Within r²SCAN, gadolinium substituting for boron in Al7BN8 (Cm, No. 8) (alloy with an ordered atomic arrangement) (remark: this charge state isn't settled) is found to have a minimum Gd–N interatomic distance in charge state -2 of 2.20 Å and a displacement of Gd from the lattice site in charge state -2 of 0.14 Å.